DFT results

With PBEsol on r²SCAN geometries, we obtain for an Na atom inserted into amorphous NbN (relaxed from the largest voids, mean over sites) (remark: the same calculation in r2SCAN missed its lab check; a learned potential made the glass; the glass settled further at some sites; single hops understate the barrier to diffusion) an energy barrier of the most facile single hop of 1.86 eV.
Calculations on an Zn atom inserted into amorphous Ti42Si8N50 (relaxed from the largest voids, mean over sites) with PBEsol on r²SCAN geometries (remark: the same calculation in r2SCAN missed its lab check; a learned potential made the glass; the glass settled further at some sites; other atoms move most in some hops; some hops don't start from their lowest state; single hops understate the barrier to diffusion) yield an energy barrier of the most facile single hop of 1.76 eV and an E_sol at the TS of the minimum-barrier hop (vs. bulk Zn) of 2.11 eV.
Calculations on an extra Ge atom in amorphous Cu50Ta50 (relaxed from the largest voids, mean over sites) with DFT (r2SCAN) (remark: this method missed its lab check; a learned potential made the glass; single hops understate the barrier to diffusion) yield an energy barrier of the most facile single hop of 0.88 eV.
Calculations on an Zr atom inserted into amorphous Pd80Si20 (relaxed from the largest voids, mean over sites) with DFT (r2SCAN) (remark: this method missed its lab check; a learned potential made the glass; other atoms move most in some hops; single hops understate the barrier to diffusion) yield an energy barrier of the most facile single hop of 0.85 eV.
With RPBE on r²SCAN geometries, we obtain for an extra Zr atom in amorphous Ni50Ta50 (relaxed from the largest voids, mean over sites) (remark: the same calculation in r2SCAN missed its lab check; a learned potential made the glass; single hops understate the barrier to diffusion) an energy barrier of the most facile single hop of 1.54 eV.
With DFT (r2SCAN), we obtain for an Sb atom inserted into amorphous Mo2C (relaxed from the largest voids, mean over sites) (remark: this method missed its lab check; a learned potential made the glass; other atoms move most in some hops; single hops understate the barrier to diffusion) an energy barrier of the most facile single hop of 1.83 eV and an E_sol at the TS of the minimum-barrier hop (vs. bulk Sb) of 3.53 eV.
Calculations on an extra Ti atom in amorphous Ru50Zr50 (relaxed from the largest voids, mean over sites) with DFT (r2SCAN) (remark: this method missed its lab check; a learned potential made the glass; some hops end in hardly any well; single hops understate the barrier to diffusion) yield an energy barrier of the most facile single hop of 1.14 eV.
Calculations on an extra Zn atom in amorphous Ta50N32O18 (relaxed from the largest voids, mean over sites) with RPBE on r²SCAN geometries (remark: the same calculation in r2SCAN missed its lab check; a learned potential made the glass; the glass settled further at some sites; single hops understate the barrier to diffusion) yield an energy barrier of the most facile single hop of 0.85 eV and an E_sol at the TS of the minimum-barrier hop (vs. bulk Zn) of 2.13 eV.
With RPBE on r²SCAN geometries, we obtain for an W atom inserted into amorphous Mo2C (relaxed from the largest voids, mean over sites) (remark: the same calculation in r2SCAN missed its lab check; a learned potential made the glass; other atoms move most in some hops; some hops end in hardly any well; single hops understate the barrier to diffusion) an energy barrier of the most facile single hop of 2.25 eV and an E_sol at the TS of the minimum-barrier hop (vs. bulk W) of 3.56 eV.
Calculations on an Na atom inserted into amorphous Ru50Zr50 (relaxed from the largest voids, mean over sites) with PBEsol on r²SCAN geometries (remark: the same calculation in r2SCAN missed its lab check; a learned potential made the glass; single hops understate the barrier to diffusion) yield an energy barrier of the most facile single hop of 1.46 eV.
With PBEsol on r²SCAN geometries, we obtain for an Pd atom inserted into amorphous Ta50C25N25 (relaxed from the largest voids, mean over sites) (remark: the same calculation in r2SCAN missed its lab check; a learned potential made the glass; the glass settled further at some sites; single hops understate the barrier to diffusion) an energy barrier of the most facile single hop of 1.72 eV and an E_sol at the TS of the minimum-barrier hop (vs. bulk Pd) of 1.89 eV.
With DFT (r2SCAN), we obtain for an Sn atom inserted into amorphous ZrB2 (relaxed from the largest voids, mean over sites) (remark: this method missed its lab check; a learned potential made the glass; other atoms move most in some hops; single hops understate the barrier to diffusion) an energy barrier of the most facile single hop of 3.24 eV and an E_sol at the TS of the minimum-barrier hop (vs. bulk Sn) of 5.17 eV.
Calculations on an extra Sn atom in amorphous Ta2N (relaxed from the largest voids, mean over sites) with RPBE on r²SCAN geometries (remark: the same calculation in r2SCAN missed its lab check; a learned potential made the glass; single hops understate the barrier to diffusion) yield an energy barrier of the most facile single hop of 1.97 eV.
With DFT (r2SCAN), we obtain for an Li atom inserted into amorphous Ni50Zr50 (relaxed from the largest voids, mean over sites) (remark: this method missed its lab check; a learned potential made the glass; some hops end in hardly any well; single hops understate the barrier to diffusion) an energy barrier of the most facile single hop of 0.78 eV.
With DFT (r2SCAN), we obtain for an Nb atom inserted into amorphous Mo2C (relaxed from the largest voids, mean over sites) (remark: this method missed its lab check; a learned potential made the glass; single hops understate the barrier to diffusion) an energy barrier of the most facile single hop of 2.60 eV and an E_sol at the TS of the minimum-barrier hop (vs. bulk Nb) of 3.10 eV.
Calculations on an Sb atom inserted into amorphous Ru50Ti50 (relaxed from the largest voids, mean over sites) with RPBE on r²SCAN geometries (remark: the same calculation in r2SCAN missed its lab check; a learned potential made the glass; single hops understate the barrier to diffusion) yield an energy barrier of the most facile single hop of 0.83 eV.